Calculated properties

According to DFT-r2SCAN, La3WO9B (space group P63, #173) has a calculated Eg (nonpolar reference) of 3.59 eV.
According to DFT-r2SCAN, ZrBi2CaO6 (space group R3, #146) has a calculated Eg (nonpolar reference) of 3.07 eV.